HSE06 hybrid DFT gives triclinic GaAlBAs2P (space group P1, #1) (P1 order with 50% unlike pairs) an E_form of -0.3 eV per atom.
r2SCAN meta-GGA predicts that rhombohedral ordered Ga0.2In0.8As0.2Sb0.8 (space group R3m, #160) has an electronic density of states near the Fermi level (within about 0.2 eV) of 0.059 states/eV per atom.
HSE06+BSE gives rhombohedral Lu4Sn3PbO14 (space group R-3m, #166) an index of refraction at 589 nm (excitons included) of 2.105.
DD-r2SCANH predicts that ZrGe2Si3N8 (space group Cc) has a calculated minimum vertical band gap of 5.158 eV.